Simulation summary

WTe$_2$ (tungsten(IV) telluride), two-dimensional structure; DFT (PBE); average in-plane Young's modulus of the sheet: 86.98 N/m